Simulation summary

Calculations on gaseous RuFCl (name: chlorofluororuthenium) with ωB97X-D3(BJ) yield a Hirshfeld atomic charge of Ru of 0.61 e, a Hirshfeld atomic charge of F of -0.33 e, a Hirshfeld atomic charge of Cl of -0.28 e, a Hirshfeld ρs(Ru) of 3.53, a Hirshfeld ρs(F) of 0.22 and a Hirshfeld ρs(Cl) of 0.25.
With r2SCAN, we obtain for a Na atom occupying a Hf lattice site (Na(Hf)) in baddeleyite-type HfO2 (net magnetization 3 μB (q = +2), 2 μB (q = +1)) (remark: the spin is unsure; the same atoms are lower as another defect; one charge would lose its carrier to a band; such values missed their lab check) an effective vibrational energy ħΩ of the charge +2 state along the +2/+1 configuration coordinate of 21 meV, a lattice relaxation energy in charge state +1, starting from the relaxed structure of charge state +2 of 0.93 eV, a Huang–Rhys factor for lattice relaxation after the charge-state change +2 → +1, evaluated in charge state +1 of 25, an effective vibrational energy ħΩ of the charge +1 state along the +2/+1 configuration coordinate of 30 meV and a PL FWHM (0 K, electron capture, initial charge +2) of 0.42 eV.
Calculations on cleavage on the (110) plane of NbC in No. 225 (niobium and carbon in the top layer of each fracture surface, split between planes spaced 1.58 Å apart) with RPBE on rescaled r2SCAN geometries (remark: not checked against measurements; may be of another magnetic state; may depend on the slab's thickness) yield an ideal work of separation to form two surfaces relaxed with (1×1) periodicity of 5.50 J m⁻².
Calculations on the reaction Mo((CH3)3CN)2(N(CH3)2)2* → Mo((CH3)3CN)(N(CH3)2)2* + (CH3)3CN* on Mo(110) precovered with 9.1 NH per nm² (1.75 nm² surface supercell) with harmonic transition-state theory on optB88-vdW//rev-vdW-DF2 (remark: the same calculation in rev-vdW-DF2 missed its lab check on clean surfaces' barriers; the layer rearranges into a higher form than its reference, and a lower one may exist; may be too fast, as any rise to the separated fragments isn't counted) yield a log₁₀ of the reaction probability per gas-surface collision at 300 °C, without blocking by the layer of -16.3.